First-principles data

| Formula | Space group | System | Theory | Remark | Ionization potential (IP) [eV] |
|---|---|---|---|---|---|
| GaAl2P3 | C2221 | (110) surface, 5.2 Å film | mBEEF | - | 6.2 |
| ordered In0.2Ga0.8P0.2Sb0.8 | #160 | (11-20)-oriented surface, 6.4 Å slab | r²SCAN | - | 5.0 |
| Ag3BrI2 | #44 | (0 1 0)-oriented surface, 6.7 Å slab | HSEsol | - | 6.6 |
| FrNbF6 | #148 | (11-20)-oriented surface, 8.1 Å slab | HSE | - | 11.1 |
| Ag2HgGeSe2Te2 | #42 | (1 1 0)-oriented surface, 6.1 Å slab | HSE | doubtful: the cells may differ in a second way, such as a distortion that only some of them made, so their differences needn't come from the stated change | 5.9 |
| sodium monophosphide (NaP) | - | (001)-oriented slab, thickness of about 10 Å, with substitution of the outermost Na by Cs | HSEsol | - | 1.6 |
| HgTlCl | - | (100) film, about 9 Å thick (on the ordered crystal's own axes), with F for the outermost Cl | LDA | - | 5.1 |
| BaMgBiH | #129 | (1 0 0)-oriented surface, 9.4 Å slab | HSE | - | 3.6 |